Simulation summary

We ran GGA-PBEsol on Hf4Ag3AuCu16 in P-43m (at 1.5 GPa) and found that its atomic volume is 13.3 Å^3/atom.
We ran GGA-PBEsol on Ga7AsSb6 in I-4m2, No. 119 and found that its atomic volume is 27.7 Å^3/atom.
We ran BLYP on NaMg5 in P6/mmm and found that its atomic volume is 27.5 Å^3/atom.
When NbCr3CN3 in P3m1, No. 156 is calculated with PET-OMat-S (machine-learned potential), the atomic volume is 9.1 Å^3/atom.